Simulation summary

Task: estimate the HISS result for the yttrium indium oxide Y6In3O2 in I4/mmm, No. 139 (+2.4% biaxial strain in the (001) plane).
Answer: computed band gap 0.00 eV

Task: estimate the r²SCAN result for CoPd2Ni9 intermetallic in I4/mmm, No. 139 (I4/mmm order with 67% unlike pairs).
Answer: density 9.679 g/cm³, mean distance to the nearest neighbour 2.504 Å, lattice constant a 5.070 Å and lattice constant c 21.36 Å